Calculated properties

## transition state of the gas-phase protolysis Cu(P(CH3)3)Cp + HI → Cu(P(CH3)3)I + CpH, reaction path with spin multiplicity 1
ωB97X-D3(BJ) results
r(Cu–C) for the bond being broken: 2.14 Å
Mayer bond index of the breaking Cu···C bond: 1.03
r(H–I) for the bond being broken: 1.67 Å
Mayer bond index of the breaking H···I bond: 0.81
Cu-I distance (forming bond): 3.38 Å
MBO(Cu···I) for the bond being formed: 0.05